First-principles data

A sheet of W2S3Se (+1% biaxial strain in its plane) was studied in HSE (remark: doubtful), where its electron affinity (EA) equals 4.07 eV.
A free-standing 2D crystal of WSSe (ε_biax = +1.5% in plane) was studied in GGA-PBE (remark: doubtful), where its electron affinity (EA) equals 4.33 eV.
Within GGA-PBE, a free-standing 2D crystal of HfZrS₄ (ΔL/L_0 = +3% along the in-plane direction orthogonal to a shortest lattice vector, other dimensions clamped) is found to have an electron affinity (EA) of 5.20 eV.
Within GGA-PBE, a free-standing 2D crystal of ScTeCl (uniaxial strain ε_yy = +2.4%, y in-plane and ⊥ shortest lattice vector) is found to have an electron affinity (EA) of 4.83 eV.
Within PBE+D4, a free-standing 2D crystal of BiSbTe₃ (uniaxial strain ε_yy = -0.75%, y in-plane and ⊥ shortest lattice vector) is found to have an electron affinity (EA) of 4.21 eV.
A free-standing 2D crystal of gallium monotelluride (GaTe) (using the GaSe cell parameters) was studied in r²SCAN, where its electron affinity (EA) equals 3.47 eV.
A free-standing 2D crystal of GeSnSe₄ (ε_biax = +0.8% in plane) was studied in HSE, where its electron affinity (EA) equals 5.30 eV.
Within GGA-PBE, a free-standing 2D crystal of MgSnBr₆ is found to have an electron affinity (EA) of 5.24 eV.